Calculated properties

rock-salt CdS (#225), +2% biaxial strain in the (001) plane | evGW@r²SCAN | theoretical electronic band gap 1.15 eV; vs experimental value: unstrained CdS (wurtzite, zincblende): band gap 2.42 eV (300 K, direct)
ordered Sn₀.₃₇₅Si₀.₆₂₅ (#121) | r2SCAN | hole eff. mass (directional harmonic avg.) 0.151 m_e
Ir2NiCuAl4 (Cmmm) | HSE06 | formation energy per atom -0.81 eV/atom
Al₃Ti (#47) | HISS | theoretical electronic band gap 0.00 eV; vs experimental value: Al3Ti (phase not stated): band gap 0 eV (metallic, no gap)